* Zn$_9$Pd$_2$Ca in P6/mmm: r²SCAN electron occupation of the 4d subshell per palladium atom 9.6, barycentre of the filled part of the Pd 4d band referenced to the Fermi energy -3.47 eV, electron occupation of the 3d subshell per zinc atom 10, barycentre of the filled part of the Zn 3d band referenced to the Fermi energy -7.44 eV